When Zn3Sc2O6 (R3m) (on the lattice of Zn3In2O6) is calculated with PBEsol, the mean nearest-neighbor separation is 2.011 Å and the average first-shell bond length around the Sc site is 2.124 Å.
When CoAl3 (Pm-3m) (+2.4% uniaxial strain along [111], other dimensions held) is calculated with PBEsol, the mean nearest-neighbor separation is 2.661 Å, the shortest bond length from Co to its first coordination sphere is 2.661 Å and the longest Co–neighbour distance in the first coordination sphere is 2.703 Å.
When GeInSb$_{3}$Te$_{7}$ (P3m1, trigonal) (on the lattice of GeBiSb3Te7) is calculated with rev-vdW-DF2, the mean nearest-neighbor separation is 3.019 Å and the mean bond length between the In site and its 6 nearest neighbours is 3.046 Å.
We ran r2SCAN on ordered Hf$_{0.5}$Ti$_{0.5}$C (R-3m, rhombohedral) (-2.25% biaxial strain in the (0001) plane, other dimensions held) and found that its mean nearest-neighbor separation is 2.195 Å, its shortest bond length from Hf to its first coordination sphere is 2.251 Å and its longest Hf–neighbour distance in the first coordination sphere is 2.251 Å.
We ran r2SCAN on Pb4SeSTe2 (P4/mmm) (+1.5% shear strain between [001] and [110]) and found that its mean nearest-neighbor separation is 3.164 Å, its shortest bond length from S to its first coordination sphere is 3.164 Å and its longest S–neighbour distance in the first coordination sphere is 3.168 Å.
When a 2D sheet of hafnium molybdenum telluride HfMoTe$_{4}$ (-0.8% biaxial strain in its plane) is calculated with r2SCAN, the mean nearest-neighbor separation is 2.778 Å, the height difference Δz between the highest and lowest atoms is 3.838 Å, the shortest bond length from Hf to its first coordination sphere is 2.832 Å and the longest Hf–neighbour distance in the first coordination sphere is 2.928 Å.
When Al2SeS (R3m) (on the lattice of Ga2SeS) is calculated with r2SCAN+D3(BJ), the mean nearest-neighbor separation is 2.376 Å and the mean bond length between the Al site and its 4 nearest neighbours is 2.423 Å.
When Ca6AuMg (C2/m) (on the lattice of Ca6AuAl) is calculated with PBE, the mean nearest-neighbor separation is 3.161 Å and the mean bond length between the Mg site and its 10 nearest neighbours is 3.499 Å.
We ran PBEsol on PbSi$_{2}$CGe$_{2}$ (P3m1, trigonal) (on the lattice of HfSi2CGe2) and found that its mean nearest-neighbor separation is 2.165 Å and its mean bond length between the Pb site and its 10 nearest neighbours is 3.063 Å.
When rutile SnO2 (P42/mnm) (+2% biaxial strain in the (001) plane, other dimensions held) is calculated with PBE, the mean nearest-neighbor separation is 2.104 Å, the shortest bond length from O to its first coordination sphere is 2.104 Å and the longest O–neighbour distance in the first coordination sphere is 2.144 Å.
We ran r2SCAN on a sheet of MgSnS2 (+2% uniaxial strain along a shortest lattice vector) and found that its mean nearest-neighbor separation is 2.474 Å, its height difference Δz between the highest and lowest atoms is 4.691 Å, its shortest bond length from Mg to its first coordination sphere is 2.319 Å, its longest Mg–neighbour distance in the first coordination sphere is 2.322 Å and its lateral strain ε$_{lat}$ (in-plane) is -1.311 %.
We ran PBE on ordered Hf$_{0.5}$Ti$_{0.5}$WO$_{4}$ (Cmm2, orthorhombic) (+1.5% biaxial strain in the (001) plane, other dimensions held) and found that its mean nearest-neighbor separation is 2.009 Å, its shortest bond length from Ti to its first coordination sphere is 2.028 Å and its longest Ti–neighbour distance in the first coordination sphere is 2.174 Å.
We ran PBE on intermetallic CaMg$_{2}$Bi$_{2}$ (P-3m1, trigonal) (on the lattice of CaMg2Sb2) and found that its mean nearest-neighbor separation is 2.966 Å and its mean bond length between the Bi site and its 7 nearest neighbours is 3.056 Å.
When Li$_{2}$PbNAs (P4/mmm, tetragonal) (+1% biaxial strain in the (001) plane, other dimensions held) is calculated with PBE, the mean nearest-neighbor separation is 2.331 Å, the shortest bond length from Pb to its first coordination sphere is 2.367 Å and the longest Pb–neighbour distance in the first coordination sphere is 2.367 Å.
We ran PBEsol on intermetallic AgPdSn (I4/mmm, tetragonal) (on the lattice of AgAuSn) and found that its mean nearest-neighbor separation is 2.743 Å and its mean bond length between the Pd site and its 9 nearest neighbours is 2.864 Å.
We ran PBEsol on Rb$_{3}$As$_{5}$O$_{9}$ (P31m, trigonal) (on the lattice of Cs3As5O9) and found that its mean nearest-neighbor separation is 1.943 Å and its mean bond length between the Rb site and its 7 nearest neighbours is 3.141 Å.
When Ti3LaB (Pm-3m) (on the lattice of Sc3LaB) is calculated with LDA, the mean nearest-neighbor separation is 2.568 Å and the mean bond length between the Ti site and its 2 nearest neighbours is 2.372 Å.
We ran PBEsol on HgS (mercury sulfide) (P6$_{3}$mc, hexagonal) (-1.5% biaxial strain in the (10-10) plane, other dimensions held) and found that its mean nearest-neighbor separation is 2.521 Å, its shortest bond length from S to its first coordination sphere is 2.521 Å and its longest S–neighbour distance in the first coordination sphere is 2.533 Å.
When AgYS2 (R-3m) (on the lattice of NaYS2) is calculated with PBE, the mean nearest-neighbor separation is 2.808 Å and the mean bond length between the Ag site and its 6 nearest neighbours is 2.916 Å.
We ran PBEsol on Au2PbHfO4 (P-3m1) (on the lattice of Ag2PbHfO4) and found that its mean nearest-neighbor separation is 2.068 Å and its mean bond length between the Au site and its 2 nearest neighbours is 2.019 Å.
When IrPtSi2 (Pmc21) (+3.6% shear strain between [010] and [100]) is calculated with PBEsol, the mean nearest-neighbor separation is 2.396 Å, the shortest bond length from Si to its first coordination sphere is 2.382 Å and the longest Si–neighbour distance in the first coordination sphere is 2.876 Å.
We ran r2SCAN+D3(BJ) on ordered In$_{0.5}$Ga$_{0.5}$S$_{0.5}$Se$_{0.5}$ (R3m, rhombohedral) (+3% uniaxial strain along [11-20], other dimensions held) and found that its mean nearest-neighbor separation is 2.496 Å, its shortest bond length from Ga to its first coordination sphere is 2.476 Å and its longest Ga–neighbour distance in the first coordination sphere is 2.621 Å.
When intermetallic PdCo$_{2}$Ni (P2$_{1}$/m, monoclinic) (+2% biaxial strain in the (100) plane, other dimensions held) is calculated with PBEsol, the mean nearest-neighbor separation is 2.465 Å, the shortest bond length from Ni to its first coordination sphere is 2.511 Å and the longest Ni–neighbour distance in the first coordination sphere is 2.719 Å.
When intermetallic Fe$_{5}$Mo$_{3}$ (Im-3m, cubic) (+3.6% biaxial strain in the (111) plane, other dimensions held) is calculated with PBE, the mean nearest-neighbor separation is 2.571 Å, the shortest bond length from Mo to its first coordination sphere is 2.571 Å and the longest Mo–neighbour distance in the first coordination sphere is 2.653 Å.
When intermetallic Nb$_{3}$W$_{3}$Co$_{6}$Ag (Cm, monoclinic) (+4.5% shear strain between [010] and [001]) is calculated with r2SCAN, the mean nearest-neighbor separation is 2.457 Å, the shortest bond length from Co to its first coordination sphere is 2.357 Å and the longest Co–neighbour distance in the first coordination sphere is 3.172 Å.
We ran PBEsol on zinc blende gallium antimonide (+2% biaxial strain in the (001) plane, other dimensions held) and found that its mean nearest-neighbor separation is 2.682 Å, its shortest bond length from Sb to its first coordination sphere is 2.682 Å and its longest Sb–neighbour distance in the first coordination sphere is 2.682 Å.
We ran PBEsol on Zn$_{3}$TeO$_{6}$ (zinc orthotellurate) (R3, rhombohedral) (on the lattice of Ni3TeO6) and found that its mean nearest-neighbor separation is 1.939 Å and its mean bond length between the Zn site and its 6 nearest neighbours is 2.086 Å.
When Ca$_{3}$Ag$_{3}$PAs$_{2}$ (P-6, hexagonal) (+2.4% biaxial strain in the (0001) plane, other dimensions held) is calculated with PBEsol, the mean nearest-neighbor separation is 2.805 Å, the shortest bond length from Ca to its first coordination sphere is 2.978 Å and the longest Ca–neighbour distance in the first coordination sphere is 3.797 Å.
We ran PBEsol on the zinc nickel oxide ZnNiO$_{2}$ (R-3m, rhombohedral) (on the lattice of CdNiO2) and found that its mean nearest-neighbor separation is 2.203 Å and its mean bond length between the Zn site and its 6 nearest neighbours is 2.233 Å.
We ran PBE on ScBN$_{2}$ (P3m1, trigonal) (on the lattice of AlBN2) and found that its mean nearest-neighbor separation is 1.609 Å and its mean bond length between the Sc site and its 4 nearest neighbours is 1.905 Å.
When ordered In$_{0.375}$Al$_{0.625}$N (Pm, monoclinic) (on the lattice of Ga3Al5N8) is calculated with PBEsol, the mean nearest-neighbor separation is 1.864 Å and the mean bond length between the In site and its 4 nearest neighbours is 2.039 Å.
We ran PBE+D3(BJ) on the titanium molybdenum sulfide Ti$_{3}$MoS$_{8}$ (P-6m2, hexagonal) (on the lattice of W3MoS8) and found that its mean nearest-neighbor separation is 2.391 Å and its mean bond length between the Ti site and its 6 nearest neighbours is 2.388 Å.